Simulation summary

crystal & space group & theory & result \\
\hline
BCsO$_6$Si$_2$ & Pm, No. 6 & DFT-HSE06 & calculated minimum direct band gap 6.34 eV \\
NaAlS2 & I-42d & DFT-HSE06 & calculated minimum direct band gap 4.78 eV; crystallographic density D$_x$ 2.08 g/cm^3 \\
NbO$_6$Rb$_2$Ru & R$\bar{3}$, No. 148 & DFT-r2SCAN & calculated minimum direct band gap 0.83 eV \\
CsLuS$_2$ & R$\bar{3}$m, No. 166 & r²SCANh & calculated minimum direct band gap 3.77 eV; crystallographic density D$_x$ 5.55 g/cm^3 \\
CaPbF6 & Fm-3m & r²SCAN0 & calculated minimum direct band gap 7.62 eV; crystallographic density D$_x$ 3.81 g/cm^3; E$_{hull}$ (compound itself excluded from the hull) -11 meV/atom \\
Cs$_3$F$_5$Pb & P6$_3$mc, No. 186 & DFT-HSE06 & calculated minimum direct band gap 5.89 eV \\
Cu$_2$O$_3$Zn & I$\bar{4}$m2, No. 119 & DFT-r2SCAN & calculated minimum direct band gap 1.09 eV \\
MgAlPTe & P3m1 & DFT-HSE06 & calculated minimum direct band gap 1.74 eV \\
F$_3$InMg & R$\bar{3}$, No. 148 & DFT-HSE06 & calculated minimum direct band gap 3.43 eV \\
Cs3RbBr4 & Pm-3m & HSEsol & calculated minimum direct band gap 5.38 eV; crystallographic density D$_x$ 3.68 g/cm^3; E$_{hull}$ (compound itself excluded from the hull) 7 meV/atom \\
BaMgSeTe & P6$_3$mc, No. 186 & DFT-HSE06 & calculated minimum direct band gap 3.18 eV \\
AuBr$_2$Cs$_3$ & Immm, No. 71 & DFT-HSE06 & calculated minimum direct band gap 3.86 eV \\
Mg2NiCo2O5 & P-1 & r²SCAN+U & calculated minimum direct band gap 3.08 eV \\
monoclinic ScOF & P21/c & r²SCANh & calculated minimum direct band gap 6.18 eV; crystallographic density D$_x$ 3.89 g/cm^3; E$_{hull}$ (compound itself excluded from the hull) -27 meV/atom \\
BaBrLaO$_2$ & Cmmm, No. 65 & r²SCAN+D3 & calculated minimum direct band gap 3.72 eV \\
F$_7$MoTc & Cmmm, No. 65 & r²SCAN+U & calculated minimum direct band gap 1.65 eV \\